First-principles data

compound & symmetry & system & theory & remark & result \\
\hline
rock-salt TiN & Fm-3m & +1.8% shear strain between [110] and [001] & MEAM (force field) & - & strain energy E$_s$ 1.459 meV atom⁻¹; σ$_{shear}$ 2.724 GPa \\
CsCl-type LiAg & - & - & DFT (PBE) & doubtful & Fermi velocity averaged over the Fermi surface 8.762 10⁵ m/s \\
tetragonal Cs$_3$CdCl$_5$ & I4/mcm & - & DFT (PBEsol) & - & minimum optical phonon frequency ω$_{min}$ at the Γ point (imaginary modes negative) 12.42 cm⁻¹ \\
InAl3O6 & R3 & +1.5% biaxial strain in the (10-10) plane & PBE0@PBE & - & calculated lowest direct bandgap 5.810 eV \\
orthorhombic ordered Hf$_{0.25}$Ti$_{0.75}$Si & Pmmm & -1% equibiaxial strain in (001) & DFT (PBE) & - & length of lattice vector a 3.672 angstrom; b lattice parameter 4.285 angstrom; length of lattice vector c 7.720 angstrom; crystal density 5.938 g/cc; average distance from each atom to its closest neighbor 2.644 angstrom; min. Hf–1NN distance 2.714 angstrom \\
monoclinic Zr$_8$CN$_7$ & C2/m & - & DFT (PBE) & - & min. Zr–1NN distance 2.290 angstrom; largest Zr–ligand distance in the first coordination shell 2.333 angstrom \\
rhombohedral MgAl & R$\bar{3}$m & uniaxial strain ∥ [1$\bar{1}$00]: -3% & DFT-LDA & - & mean atomic volume 18 Å3/atom \\
Sb2STe2 & Cm & at 6 GPa & SevenNet-0+D3(BJ) (machine-learned potential) & - & mean atomic volume 25 Å3/atom \\
MgGeN2 & R3m & - & AM05 & - & elastic constant C$_{44}$ 48.70 GPa; ν$_{VRH}$ 0.282; polycrystalline longitudinal elastic wave velocity v$_l$ 7.090 km s⁻¹; polycrystalline transverse sound velocity 3.905 km s⁻¹; θ$_D$ from the mean sound velocity 561.9 K \\
tetragonal ordered W$_{0.5}$Mo$_{0.5}$O$_3$ & P4cc & +1% equibiaxial strain in (001) & DFT (PBEsol) & doubtful & harmonic mean of the directional hole effective masses 5.239 m_0 \\
ZrTaGe2 & Pmm2 & at 10 GPa & DFT (PBEsol) & - & mean atomic volume 17 Å3/atom \\
α-quartz-type carbon dioxide & - & - & DFT (PBE) & - & average electron effective mass 1.16 m_0 \\